| Crystal | Symmetry | System | Functional | Remark | Highest zone-center phonon [cm-1] |
|---|---|---|---|---|---|
| In3GaAs3Sb | Pm | - | PBEsol | without LO-TO splitting | 223 |
| GeSi2 | Imma | P = 4 GPa | r2SCAN | without LO-TO splitting | 528 |
| CaSb2SnO6 | R3 | - | MACE-MPA-0 (machine-learned potential) | without LO-TO splitting | 641 |
| MgTaCu2 | Fm-3m | - | LDA | without LO-TO splitting | 310 |